Relaxed structures from a DFT study of perovskite SrZrO3 with 1 Ca for Zr and 1 O vacancy in 8 formula units; lowest arrangement found, stress-free

They can include metastable forms, forms that only their symmetry keeps from distorting, and reference structures, such as a clean host or a free molecule. Many lattices were held, and may come from another functional. Learned potentials proposed many of the starting structures, and made any amorphous part.

A crystal, started in the perovskite structure (1 Ca, 23 O, 8 Sr and 7 Zr atoms), loosely relaxed in PBEsol with the lattice free:
39
Lattice="8.2339 -0.0271 0.0448 -0.027 8.1886 0.0074 0.0447 0.0074 8.227" pbc="T T T"
Sr 4.315 4.078 0.073
O 1.872 6.775 0.058
Sr 0.02 4.091 0.225
O 2.291 4.098 1.582
O 6.539 -0.015 1.804
O 4.134 1.715 1.841
O 4.164 6.48 1.756
Zr 6.184 6.112 2.037
Zr 2.078 6.165 2.001
Zr 2.066 2.044 2.062
Zr 6.201 2.036 2.066
O 0.015 2.423 2.274
O 5.805 4.07 2.276
O 0.013 5.841 2.275
O 1.881 0.047 2.527
Sr 4.11 8.113 3.811
O 2.459 5.883 3.997
Sr 8.022 8.117 3.99
O 5.981 1.628 4.106
O 2.308 2.387 4.147
O 5.906 6.412 4.081
Sr 0.183 4.226 4.165
Sr 4.235 4.17 4.26
O 6.465 4.003 5.765
O 8.181 6.543 5.841
O 0.074 1.516 5.914
Zr 6.213 1.976 6.151
Zr 2.002 2.222 6.211
Ca 2.08 6.086 6.194
Zr 6.211 6.11 6.172
O 4.097 2.188 6.398
O 4.24 5.686 6.44
O 1.499 4.023 6.475
O 5.892 8.146 6.576
Sr 8.14 8.118 8.069
Sr 4.078 0.019 8.228
O 1.888 1.627 8.199
O 6.456 2.344 8.221
O 6.532 5.772 8.233

A crystal, started in the perovskite structure (1 Ca, 23 O, 8 Sr and 7 Zr atoms), relaxed in PBEsol with the lattice free:
39
Lattice="8.2242 0.0086 -0.0074 0.0086 8.1938 0.0471 -0.0074 0.047 8.2317" pbc="T T T"
O 5.766 6.415 0.042
O 2.387 6.557 0.142
Sr 4.089 0.089 0.151
Sr 4.151 4.312 0.189
O 4.093 2.237 1.709
O 1.734 4.046 1.746
O 6.465 4.085 1.722
O 8.176 6.449 1.811
Zr 6.151 2.066 2.041
Zr 2.037 2.004 2.052
Zr 2.053 6.134 2.098
Zr 6.134 6.121 2.085
O 8.204 1.793 2.365
O 4.107 5.732 2.363
O 5.927 8.185 2.395
O 2.341 8.19 2.49
Sr 8.218 4.01 3.937
Sr 8.135 7.946 3.911
Sr 4.206 0.198 4.134
O 5.857 2.398 4.099
O 6.505 5.828 4.118
O 1.566 5.905 4.075
O 2.3 2.271 4.165
Sr 4.129 4.278 4.341
O 4.188 6.52 5.702
O 6.519 0.065 5.777
O 0.034 2.409 6.009
Zr 6.171 2.062 6.165
Zr 2.113 2.25 6.244
Ca 2.064 6.149 6.229
Zr 6.14 6.207 6.187
O 4.067 1.548 6.313
O 5.825 4.117 6.471
O 2.517 4.061 6.598
O 8.121 6.107 6.694
O 1.791 1.583 8.188
O 6.391 1.77 8.214
Sr 8.167 4.14 8.155
Sr 8.127 8.096 8.231

A crystal, started in the perovskite structure (1 Ca, 23 O, 8 Sr and 7 Zr atoms), relaxed in r2SCAN+rVV10 with the lattice free:
39
Lattice="8.2501 0.009 -0.0073 0.009 8.2072 0.0357 -0.0073 0.0355 8.2529" pbc="T T T"
O 5.801 6.424 0.034
Sr 4.11 0.08 0.143
O 2.401 6.553 0.136
Sr 4.157 4.321 0.176
O 4.105 2.241 1.72
O 1.755 4.052 1.743
O 6.481 4.093 1.724
O 8.208 6.451 1.811
Zr 6.17 2.072 2.043
Zr 2.045 2.008 2.053
Zr 2.059 6.146 2.096
Zr 6.16 6.13 2.084
O 8.231 1.801 2.355
O 4.126 5.766 2.366
O 5.957 8.2 2.383
O 2.339 8.203 2.484
Sr 8.169 7.977 3.929
Sr 8.245 4.015 3.958
Sr 4.22 0.171 4.135
O 5.882 2.395 4.105
O 6.523 5.841 4.121
O 1.598 5.903 4.08
O 2.3 2.27 4.171
Sr 4.123 4.276 4.334
O 4.201 6.519 5.73
O 6.523 0.055 5.795
O 0.032 2.367 6.014
Zr 6.183 2.055 6.176
Ca 2.07 6.157 6.239
Zr 6.16 6.206 6.194
O 4.075 1.547 6.322
Zr 2.114 2.234 6.256
O 5.849 4.112 6.479
O 2.492 4.052 6.613
O 8.149 6.111 6.684
O 1.802 1.57 8.205
O 6.4 1.767 8.231
Sr 8.202 4.142 8.172
Sr 8.147 8.108 8.248

A crystal, started in the perovskite structure (1 Ca, 23 O, 8 Sr and 7 Zr atoms), relaxed in LDA with the lattice free:
39
Lattice="8.1494 0.0108 -0.0085 0.0108 8.1209 0.052 -0.0085 0.052 8.1605" pbc="T T T"
O 5.709 6.372 0.043
O 2.366 6.514 0.138
Sr 4.052 0.095 0.162
Sr 4.113 4.282 0.19
O 4.056 2.227 1.675
O 1.705 4.014 1.722
O 6.427 4.053 1.695
O 8.105 6.41 1.802
Zr 2.018 1.99 2.034
Zr 6.098 2.053 2.025
Zr 2.034 6.079 2.083
Zr 6.08 6.068 2.07
O 4.07 5.665 2.343
O 8.131 1.774 2.372
O 5.866 8.116 2.389
O 2.336 8.117 2.482
Sr 8.143 3.969 3.896
Sr 8.067 7.868 3.885
O 1.549 5.839 4.047
Sr 4.166 0.215 4.102
O 2.299 2.264 4.129
O 5.787 2.397 4.065
O 6.451 5.767 4.087
Sr 4.079 4.251 4.316
O 4.143 6.47 5.643
O 6.463 0.069 5.711
O 0.033 2.4 5.948
Zr 6.111 2.05 6.112
Zr 6.081 6.157 6.137
Zr 2.093 2.231 6.191
Ca 2.046 6.102 6.178
O 4.032 1.529 6.27
O 5.762 4.087 6.432
O 2.496 4.035 6.551
O 8.051 6.057 6.643
O 1.761 1.571 8.121
O 6.35 1.752 8.144
Sr 8.098 4.096 8.07
Sr 8.059 8.023 8.154
